First-principles data

DD-r2SCAN predicts that interstitial W in monoclinic HfO2 (space group P21/c) (net spin 0 μB at charge +4 and 1 μB at charge +3) (remark: the spin is unsure; a lower electronic state was found; an unsure charge correction; the host also self-traps holes; such values missed their lab check) has a vertical PL energy, valence band hole captured by the defect at q = +3 of 1.72 eV and a vertical hole photoionization energy of the defect in charge state +4 of 3.76 eV.
r2SCAN+rVV10 predicts that Pca2₁ ZrO$_2$ with Al on 6.25% and W on 3.12% of the cation sites (zero stress, single Zr$_{29}$Al$_2$WO$_{64}$ SQS cell, homogeneous polarization switching with polar and spacer layers interchanged) has a mean displacement of the anion sublattice relative to the cation sublattice of 0.435 Å and a path-averaged Z* per anion of -1.94 e.
HSE06-D3(BJ)//r2SCAN+rVV10 gives the reaction GeH4(g) + H* → GeH3* + H2(g) (exchange with a surface group; the molecule's Ge atom gives one of its own H atoms to the leaving group, and takes the surface's) at a surface Ge atom on hydrogen-covered germanium (111) surface (1.25 nm² supercell) (remark: not checked against measurements) a forward reaction barrier from the adsorbed state of 2.14 eV, a ΔE‡ measured from the infinitely separated reactants of 1.93 eV, a ΔE‡_rev (adsorbed products) of 2.52 eV and an overall energy barrier including desorption (largest rise from any state to a later one) of 2.14 eV.
HSE06 on r2SCAN+rVV10 geometries gives zinc blende GaN with Li on 12.5% of the cation sites and Ta on 12.5% of the cation sites (stress-free, one quasi-random Ga36Li6Ta6N48 cell) (remark: this method missed its lab check) a theoretical VBM–CBM gap (counting any defect levels) of 2.08 eV.
HSE06 hybrid DFT gives a Nb$_{\mathrm{Bi}}$ center in rhombohedral Bi$_2$Te$_3$ (space group R-3m, #166) a r$_{min}$(Nb–Te), charge state q = -1 of 2.88 Å and a distance of the Nb atom from the lattice site, charge -1 of 0.20 Å.
ωB97X-D3(BJ) gives the gas-phase ligand-exchange TS for TaCl$_5$ + Ga(CH$_3$)$_3$ → Ta(CH$_3$)Cl$_4$ + Ga(CH$_3$)$_2$Cl (singlet pathway, elementary step 1 of 2) a d(Ga–Cl) for the bond formed by the reaction of 2.83 Å and a Ga-Cl MBO (bond formed on reaction) of 0.11.
r2SCAN+rVV10 gives charge-compensated Eu-doped tetragonal HfO$_2$ (P42/nmc) with Eu on 18.8% of cation sites and vacancies on 4.69% of O sites (cell and ions relaxed to zero stress, single Hf$_{26}$Eu$_6$O$_{61}$ SQS cell) (remark: the tetragonal cell is distorted, and is tetragonal only on average; the atoms moved further after the cell was relaxed, which leaves some stress; nearer to cubic than to tetragonal) a mass density of 9.961 g cm⁻³ and an effective frequency of the polar lattice vibrations of 264 cm-1.
r2SCAN meta-GGA predicts that Ge at the coincidence-site-lattice interface Ru(0001)/β-Si$_3$N$_4$(0001) (most compressed Ru site substituted (one solute per 1.58 nm²), 25:3 commensurate cells, misorientation 30°, Si$_3$N$_4$ strains 2.6% and 2.6%) (remark: not checked against measurements; an idealized interface, with no sites tried inside the Si3N4) has an energy change on moving the solute from a substitutional site in bulk Ru to the segregation site of 0.10 eV.